Q: What does r2SCAN meta-GGA give for orthorhombic SrGa2Se4 (strontium selenogallate) (space group Cccm, #66)?
A: The volume per atom is 27.2 Å³ per atom.

Q: What does r2SCAN meta-GGA give for hexagonal ErFe2Co3 (space group P6/mmm, #191)?
A: The rms electron velocity at the Fermi level is 4.67 10⁵ m/s, the Drude plasma frequency for E ∥ a is 4.30 eV, the ħω_p,b is 4.30 eV and the plasma frequency along the c axis is 4.47 eV.